r²SCAN+rVV10 gives a neutral Cs vacancy defect in tetragonal At2 Cl2 Cs2 Pb1 (space group I4/mmm, No. 139) (calculated in a cell of 35 atoms) (remark: doubtful) a net spin moment of the cell of 0.500 μB and a largest spin moment on one atom of 0.084 μB.
DFT-r2SCAN predicts that a neutral Sr vacancy defect in cubic B3 Li1 N6 Sr4 (space group Im-3m, No. 229) (calculated in a cell of 28 atoms) has a net spin moment of the cell of 1.926 μB and a largest spin moment on one atom of 0.111 μB.
r²SCAN+D3(BJ)-ATM gives P incorporated on the O sublattice in lithium niobate-type ZnGeO3 (substituted fraction x = 1/24) a net spin moment of the cell of 1 μB and a largest spin moment on one atom of 0.377 μB.
HSE03 gives N incorporated on the O sublattice (5-fold site) in alpha-Na2UO4 (N doping level: 12.5%) (remark: doubtful) a net spin moment of the cell of 1 μB.